Calculated properties

Task: estimate the LDA result for the F6NaRb2Rh(110) surface [Fm-3m, #225] (6.0 Å film) (remark: doubtful: it includes the strain energy of another functional's geometry).
Answer: surface formation energy 0.60 J m-2